Computed values

According to r²SCAN, the lanthanum iridium boride LaIr₃B₂ [P6/mmm] has a net magnetic moment μ of 0.00 Bohr magnetons per atom.

According to r²SCAN, the Lu-Pd compound LuPd₃ [Pm-3m] has a net magnetic moment μ of 0.00 Bohr magnetons per atom.

At the r²SCAN level, the scandium copper lead phosphide ScCu₂PbP₂ [P-3m1] shows a net magnetic moment μ of 0.00 Bohr magnetons per atom.

At the r²SCAN level, LiSi₅BO₁₂ [P2] shows a net magnetic moment μ of 0.00 Bohr magnetons per atom.

At the vdW-DF3-opt2 level, the cesium iridium phosphide CsIrP [P4/nmm] shows a net magnetic moment μ of 0.00 Bohr magnetons per atom.

According to GGA-PBE, B19 WIr [Pmma] has a net magnetic moment μ of 0.00 Bohr magnetons per atom.

According to r²SCAN, the zirconium nickel arsenide ZrNi₄As₂ [P4₂/mnm] (remark: the magnetic order is undecided) has a net magnetic moment μ of 0.08 Bohr magnetons per atom.

At the r²SCAN level, BaYSi₄N₇ [P6₃mc] shows a net magnetic moment μ of 0.00 Bohr magnetons per atom.

At the r²SCAN+D4 level, LaSBr [P2₁/c] shows a net magnetic moment μ of 0.00 Bohr magnetons per atom.

According to r²SCAN+U, Ba2NiCoO6 [C2/m] has a net magnetic moment μ of 0.00 Bohr magnetons per atom.

According to r²SCAN+rVV10, Sr₂CuO₂I [Pmmn] has a net magnetic moment μ of 0.00 Bohr magnetons per atom.

According to r²SCAN, the nickel beryllium aluminum silicide Ni₃BeAlSi [Cmcm] has a net magnetic moment μ of 0.00 Bohr magnetons per atom.

According to r²SCAN, the lithium magnesium silicide LiMg₂Si [Fm-3m] has a net magnetic moment μ of 0.00 Bohr magnetons per atom.

According to r²SCAN+rVV10, the cesium nickel ruthenium arsenide Cs₃Ni₂Ru₄As₆ [Immm] has a net magnetic moment μ of 0.00 Bohr magnetons per atom.

According to r²SCAN, the Mg-Pd-Au compound Mg₃Pd₂Au₂ [I4/mmm] has a net magnetic moment μ of 0.00 Bohr magnetons per atom.

At the r²SCAN+rVV10 level, the titanium nickel tin antimonide Ti₂Ni₂SnSb [R3m] shows a net magnetic moment μ of 0.00 Bohr magnetons per atom.

At the r²SCAN level, the nickel scandium oxide Ni₂Sc₂O₇ [Fd-3m] shows a net magnetic moment μ of 0.00 Bohr magnetons per atom.

According to r²SCAN+U, the potassium manganese chromium oxide K₃MnCrO₈ [R3m] has a net magnetic moment μ of 0.00 Bohr magnetons per atom.

According to r²SCAN, the potassium copper zirconium sulfide KCuZrS₃ [Cmcm] has a net magnetic moment μ of 0.00 Bohr magnetons per atom.

At the r²SCAN level, YRh4B4 [P42/nmc] shows a net magnetic moment μ of 0.00 Bohr magnetons per atom.

According to r²SCAN, Ba2Pd3Ge [R-3m] has a net magnetic moment μ of 0.00 Bohr magnetons per atom.

According to GGA-PBE, Pa₃O₆Cl [R-3m] has a net magnetic moment μ of 0.20 Bohr magnetons per atom.

At the r²SCAN+rVV10 level, BiScGeTe₄ [C2/m] shows a net magnetic moment μ of 0.00 Bohr magnetons per atom.

According to GGA-PBEsol, the thallium copper selenide TlCu₅Se₃ [P2₁/m] has a net magnetic moment μ of 0.00 Bohr magnetons per atom.